Simulation summary

## aqueous [Ce(C6H4O2)2(OH)(H2O)]²⁻ ion, roughly trigonal prismatic, doublet, ligand bound by 4 phenolic O; ligand, in any protonation state: catecholate
B3LYP-D4/C-PCM with 12 explicit outer waters results
mean Ce–O bond length to the ligand's phenol group: 2.436 Å
mean Ce–OH bond distance: 2.389 Å
mean Ce–O(aqua) distance: 2.625 Å
number of H-bonds donated by the solute to the outer waters: 3
no. of H-bonds accepted from outer H₂O: 10